Computed values

r²SCAN predicts that BaCuO2 (barium cuprate) (space group Cmcm) has a shear modulus of 32.1 GPa, an elastic modulus (E) of 85.0 GPa, a negative ratio of transverse to axial strain of 0.32, a theoretical density of 5.97 g/cm³, a bulk modulus of elasticity of 79.5 GPa and a universal anisotropy index A^U of 1.4. Experiment gives BaCuO2 (Im-3m) a bulk modulus of 114 GPa.
r²SCAN predicts that Y2FeIr4P3 (space group P-4m2) has a shear modulus of 88.9 GPa, an elastic modulus (E) of 233 GPa, a negative ratio of transverse to axial strain of 0.31, a theoretical density of 11.3 g/cm³, a bulk modulus of elasticity of 203 GPa and a universal anisotropy index A^U of 0.06.
r²SCAN predicts that CaCu2Ga5 (space group Immm) has a shear modulus of 42.3 GPa, an elastic modulus (E) of 107 GPa, a negative ratio of transverse to axial strain of 0.27, a theoretical density of 6.29 g/cm³, a bulk modulus of elasticity of 76.9 GPa and a universal anisotropy index A^U of 0.19.
r²SCAN predicts that Sc2MgPd (space group P4/mmm) has a shear modulus of 33.7 GPa, an elastic modulus (E) of 86.9 GPa, a negative ratio of transverse to axial strain of 0.29, a theoretical density of 4.47 g/cm³, a bulk modulus of elasticity of 65.4 GPa and a universal anisotropy index A^U of 1.1.